First-principles data

When the surface reaction Al(CH₃)I_ads → Al(CH₃)_ads + I_ads on single-crystal Mo(111) is calculated with optB88-vdW//rev-vdW-DF2 (remark: the same calculation in rev-vdW-DF2 missed its lab check; no saddle, as the path falls straight to the products), the forward barrier on the proposed reaction coordinate, measured from the adsorbed reactant is 0.03 eV.